Task: estimate the GGA-PBEsol result for the band of the rock of BH2 bonded to Si (one mode per cell) at the reacting site after the step BH3(g) → BH2* + H* (at an adatom and the nearest rest atom (bare Si and bare Si)) on clean Si(111)-2×2 with adatoms (lateral cell size 1.5 nm²) (remark: not checked against measurements; the product may have lower forms).
Answer: IR intensity per cell from the dynamic dipole normal to the surface 0.0 km/mol

Task: estimate the rev-vdW-DF2 result for the band of the antisymmetric In-C stretch of CH3 bonded to In (one mode per cell) at the reacting site after the step O-H* + InMe3 → O-InMe2* + CH4 on α-cristobalite SiO2(101) with 4.9 single silanols per nm² (1.6 nm² cell) (remark: not checked against measurements; the product may have lower forms).
Answer: IR intensity per cell from the dynamic dipole normal to the surface 0.0 km/mol